Simulation summary

* Ga4AlPN3Sb (Cm): DFT (PBEsol) highest zone-centre vibration of the computed cell 610.7 cm⁻¹